We ran DFT (r2SCAN) on the (10-11) facet of LaNb7O19 in P321 and found that its surface energy is 1.07 J/m2.

We ran DFT (r2SCAN) on the (101) facet of Zr5Mo in C2/m and found that its surface energy is 1.76 J/m2.

We ran DFT (r2SCAN) on the (111) surface of Fe2Al3Si in Fd-3m and found that its surface energy is 1.64 J/m2.

We ran DFT (r2SCAN) on the (10-10) facet of ordered Ta0.5Nb0.5N in P-6m2 and found that its surface energy is 2.98 J/m2.

When the (102) facet of chalcopyrite MgSnSb2 is calculated with DFT (r2SCAN), the surface energy is 0.53 J/m2.

When the (112) facet of CaPb5 in P4/mmm is calculated with DFT (r2SCAN), the surface energy is 0.42 J/m2.

We ran r2SCAN+rVV10 on the (102) surface of LaInTe in P4/nmm and found that its surface energy is 0.53 J/m2.

When the (100) facet of ZnSnO2 in Pbca is calculated with DFT (r2SCAN), the surface energy is 0.07 J/m2.

We ran r2SCAN+rVV10 on the (0001) facet of 2H-molybdenum(IV) selenide in P6_3/mmc and found that its surface energy is 0.19 J/m2.

We ran DFT (r2SCAN) on the (021) facet of LiMnIr6 in Pmmm and found that its surface energy is 2.10 J/m2.

When the (11-4) surface of Li7AlGe2P6 in P1 is calculated with DFT (r2SCAN) (remark: may be polar), the surface energy is 0.60 J/m2.

When the (0001) surface of Mg2Al2B6O in R-3m is calculated with DFT (r2SCAN), the surface energy is 1.83 J/m2.

When the (11-26) facet of ordered CdTe0.8S0.2 in R3m is calculated with r2SCAN+rVV10, the surface energy is 0.50 J/m2.

When the (210) facet of Y2BiTe3 in P-4m2 is calculated with r2SCAN+rVV10, the surface energy is 0.62 J/m2.

We ran r2SCAN+rVV10 on the (102) facet of KBaBi in Pnma and found that its surface energy is 0.46 J/m2.

We ran DFT (r2SCAN) on the (110) surface of Tc5Si3 in P4/mmm and found that its surface energy is 2.27 J/m2.

When the (110) facet of cubic inverse perovskite Ca3GeO is calculated with r2SCAN+rVV10 (remark: may be polar), the surface energy is 1.60 J/m2.

We ran r2SCAN+rVV10 on the (412) facet of Ga7AlSb4As4 in Pm and found that its surface energy is 0.75 J/m2.

We ran DFT (r2SCAN) on the (101) facet of HfTiNi2Ge2 in P-4m2 (ISPIN = 1) and found that its surface energy is 2.10 J/m2.

We ran DFT (r2SCAN) on the (110) facet of Ag2ZnIn7 in I4/mmm and found that its surface energy is 0.53 J/m2.

When the (10-10) facet of Al5BO5 in P3 is calculated with DFT (r2SCAN) (remark: may be polar), the surface energy is 1.50 J/m2.

When the (011) facet of SrAuAl4 in Cmcm is calculated with DFT (r2SCAN), the surface energy is 0.96 J/m2.

We ran DFT (r2SCAN) on the (100) surface of Zr6TaSbO17 in Ima2 and found that its surface energy is 2.49 J/m2.

We ran r2SCAN+rVV10 on the (211) facet of NiSnSe in P2_13 (ISPIN = 1) and found that its surface energy is 1.02 J/m2.

When the (201) surface of Nb2ReB2 in P4/mbm is calculated with DFT-PBEsol, the surface energy is 3.28 J/m2.

We ran DFT (r2SCAN) on the (010) facet of Ti2Fe7Al2Si in Immm and found that its surface energy is 2.43 J/m2.

We ran r2SCAN+rVV10 on the (12-32) facet of trifluoroamine oxide in R3m (remark: perhaps lowered by a distortion) and found that its surface energy is 0.07 J/m2.

We ran DFT (r2SCAN) on the (001) facet of CaPr2YZn2 in P4mm and found that its surface energy is 0.64 J/m2.

When the (100) surface of RbBaYWO6 in F-43m is calculated with DFT (r2SCAN), the surface energy is 1.07 J/m2.

When the (001) surface of La3CuO6 in P2/m is calculated with r2SCAN+U, the surface energy is 1.00 J/m2.

We ran DFT (r2SCAN) on the (111) facet of Pd5TlAs in P4/mmm and found that its surface energy is 1.28 J/m2.

We ran DFT (r2SCAN) on the (110) facet of NiCuAl2 in Fm-3m (ISPIN = 1) and found that its surface energy is 1.45 J/m2.